First-principles data

| Formula | Case | Method | Remark | Result |
|---|---|---|---|---|
| unpassivated silicon (100) in the p(2×2) tilted-dimer structure | S atom (in CH3S; bonded to C, and to Si of the surface) of reacted MeSH (split into CH3S (on Si) and H (on Si)), surface coverage 0.85 nm⁻² | PBEsol ΔSCF on r²SCAN+rVV10 geometries | its lab check passed, but had no case like this; other products may be lower | S 2p3/2 XPS binding energy referred to the vacuum level of the surface before adsorption and calibrated to a single measured peak 167.27 eV |
| Mg at the Σ3 (112)[1-10] symmetric tilt grain boundary in fcc Cu | 1.6 solute atoms per nm² | RPBE | the same calculation in r2SCAN missed its lab check | minimum segregation energy over all sites, relative to the most stable bulk Cu site (negative if bound) -0.29 eV |